Calculated properties

At the PET-OMat-S (machine-learned potential) level, CoGeNiSi (0 1 0) (No. 26) (5.9 Å thick film) shows a surface energy σ of 1.88 J/m^2.
According to MACE-MPA-0 (machine-learned potential), G-phase Al12Mn (0 0 1) (3.7 Å thick film) has a surface energy σ of 1.11 J/m^2.
According to DFT-PBEsol, titanium monosulphide (11-20) (No. 187) (11.4 Å thick film) (remark: doubtful: it includes the strain energy of another functional's geometry) has a surface energy σ of 1.93 J/m^2.
At the Vashishta (force field) level, alpha-quartz silicon(IV) oxide (0001) (7.3 Å thick film) shows a surface energy σ of 0.35 J/m^2. Measurements on SiO2 (quartz, P3121) find a mean surface energy of 0.78 J/m² (powder).
According to DFT (LDA), the (10-10) surface of NiAs-type CrSb (P63/mmc) (7.0 Å film) (remark: doubtful: it includes the strain energy of another functional's geometry) has a surface energy σ of 1.28 J/m^2.
According to DFT (LDA), the (100) surface of InGa2Sb3 (I-4m2) (8.7 Å film) has a surface energy σ of 0.60 J/m^2.
According to DFT-PBEsol, Cs2I6Pd (1 0 0) (No. 139) (18.5 Å thick film) (remark: doubtful: it includes the strain energy of another functional's geometry) has a surface energy σ of 0.13 J/m^2.
According to DFT (LDA), the (110) surface of zinc-blende GaBi (F-43m) (13.4 Å film) (remark: doubtful: it includes the strain energy of another functional's geometry) has a surface energy σ of 0.53 J/m^2.